Calculated properties

ordered Ba0.8Sr0.2 (I4/m), (100) face, film thickness 5.4 Å / r2SCAN meta-GGA / work function: 2.35 eV